DFT results

| Formula | Space group | Case | Method | Result |
|---|---|---|---|---|
| RbZnLuBr6 | P312 | - | PET-OMAD-S (machine-learned potential) | lowest ω$_{opt}$(Γ) (< 0 if imaginary) 28.02 1/cm |
| C40 CrSi$_{2}$ | - | -2.4% axial strain in the [0001] direction | PET-OMAD-S+D3(BJ) (machine-learned potential) | strain energy 7.711 meV per atom; longitudinal stress in uniaxial tension (+) or compression (−) -9.249 GPa |